Calculated properties

We ran RPBE//r2SCAN+rVV10 on the clean Cu(100) surface after uptake of 15.8 Cl atoms/nm² (1.01 nm² surface cell) (remark: a rebuilt layer, which a real surface needn't reach; r2SCAN+rVV10 missed its lab check on level shifts) and found that its Φ is 5.50 eV and its shift in work function (ΔΦ) caused by the surface modification is 1.15 eV. When an adlayer of Cp on Si-terminated Mo3Si(110) (2.03 nm² cell) is calculated with rev-vdW-DF2, the Φ at 0.5 adsorbates per nm² is 4.32 eV, the mean atoms-in-molecules (Bader) net charge per adsorbate at 0.5 per square nanometre is -1.19 e, the Φ at 1.5 adsorbates per nm² is 4.07 eV, the mean atoms-in-molecules (Bader) net charge per adsorbate at 1.5 per square nanometre is -0.78 e, the Φ at 2.0 adsorbates per nm² is 4.01 eV and the mean atoms-in-molecules (Bader) net charge per adsorbate at 2.0 per square nanometre is -0.73 e. We ran PBEsol on rescaled r2SCAN geometries on a freestanding [2-1-10]-oriented nanowire, 1.14 nm in diameter, of hexagonal tantalum mononitride [P-6m2, #187] (28 atoms/cell, cell formula Ta14N14) (remark: this method missed its lab check on elements' work functions) and found that its work function Φ is 4.55 eV. We ran rev-vdW-DF2 on SiF adlayer on the Ru/Si-terminated RuSi(110) surface (CsCl structure) (surface cell area 0.97 nm²) (remark: the surface itself rearranges; at best metastable in rev-vdW-DF2; a forced packing, past saturation) and found that its Φ at 15.4 adsorbates per nm² is 6.99 eV and its mean atoms-in-molecules (Bader) net charge per adsorbate at 15.4 per square nanometre is 0.25 e. We ran r2SCAN on a freestanding [110]-oriented nanowire, 1.26 nm in diameter, of tetragonal molybdenum disilicide [I4/mmm, #139] (42 atoms/cell, cell formula Mo14Si28) (remark: this method missed its lab check on elements' work functions; magnetic here, unlike the bulk, perhaps spuriously) and found that its work function Φ is 4.35 eV. When an adlayer of atomic F on Mo/N-terminated β-Mo2N(001) (1.08 nm² cell) is calculated with rev-vdW-DF2, the Φ at 9.3 adsorbates per nm² is 7.08 eV, the mean atoms-in-molecules (Bader) net charge per adsorbate at 9.3 per square nanometre is -0.58 e, the Φ at 11.1 adsorbates per nm² is 7.63 eV, the mean atoms-in-molecules (Bader) net charge per adsorbate at 11.1 per square nanometre is -0.53 e, the Φ at 13.0 adsorbates per nm² is 7.78 eV and the mean atoms-in-molecules (Bader) net charge per adsorbate at 13.0 per square nanometre is -0.54 e. We ran r2SCAN on a free-standing 0.73 nm thick (100) film of PtAl [P213] (6 atomic layers, both faces Al/Pt-terminated and cut 0.92 Å above the next Al/Pt layer) (remark: this method missed its lab check on elements' work functions) and found that its work function Φ is 4.57 eV. We ran RPBE on rescaled r2SCAN geometries on a freestanding 1.7-nm-thick (001)-oriented thin film of orthorhombic titanium disilicide [Fddd, #70] (thickness of 8 atomic layers, top surface covered by an ordered layer of adsorbed oxygen at 5.1 atoms nm⁻², lattice parameters ordered a < b < c) (remark: this method missed its lab check on elements' work functions) and found that its electron work function W, mean of the top and bottom sides is 3.67 eV. We ran r2SCAN+rVV10 on V grown pseudomorphically on TiN(111), with O filling all sites of the next N layer (2-layer film) (remark: an idealized termination) and found that its Φ is 3.59 eV, its d_min between first-ML atoms and substrate O is 2.11 Å, its average Bader charge of the first-layer atoms is 0.65 e, its magnitude of the Hirshfeld spin moment per top-layer atom is 2.52 μB and its d-band center (εd) of the topmost layer relative to EF is 0.87 eV. We ran rev-vdW-DF2 on SiH3 adlayer/TiSi(210) (Si-terminated, b < c < a) (surface cell area 0.97 nm²) and found that its Φ at 1.0 adsorbates per nm² is 4.35 eV, its mean atoms-in-molecules (Bader) net charge per adsorbate at 1.0 per square nanometre is -0.44 e, its Φ at 2.1 adsorbates per nm² is 4.22 eV, its mean atoms-in-molecules (Bader) net charge per adsorbate at 2.1 per square nanometre is -0.48 e, its Φ at 3.1 adsorbates per nm² is 4.08 eV and its mean atoms-in-molecules (Bader) net charge per adsorbate at 3.1 per square nanometre is -0.48 e. We ran r2SCAN on a freestanding 4.05-nm-thick (111)-oriented thin film of cubic gold [Fm-3m, #225] (17-atomic-layer-thick film) (remark: this method missed its lab check on elements' work functions) and found that its work function Φ is 5.17 eV. When HCOO on Ir(111) (surface cell area 1.03 nm²) is calculated with rev-vdW-DF2, the Φ at 8.7 adsorbates per nm² is 5.18 eV, the mean atoms-in-molecules (Bader) net charge per adsorbate at 8.7 per square nanometre is -0.46 e, the Φ at 9.7 adsorbates per nm² is 6.20 eV and the mean atoms-in-molecules (Bader) net charge per adsorbate at 9.7 per square nanometre is -0.45 e.